[transition-state theory on r2SCAN+rVV10] methylated amorphous SiO2 (a model of SiOCH), with 2.8 Si-CH3 and 1.4 OH per nm², reaction OH* + nPrCOOH → C4H7O2* + H2O (nPrCOOH = butanoic acid), 1.45 nm² cell, gas at 10 Pa (remark: this method missed its lab check on sticking probabilities; one patch of a glass that a learned potential made; the slab may have a lower form): log10 of the net rate per site in s⁻¹ at 150 °C, for this reaction in the absence of competing ones = 0.1, log10 of the net rate per site in s⁻¹ at 250 °C, for this reaction in the absence of competing ones = -0.3, log10 of the net rate per site in s⁻¹ at 350 °C, for this reaction in the absence of competing ones = -0.5, log10 of the net rate per site in s⁻¹ at 450 °C, for this reaction in the absence of competing ones = -0.6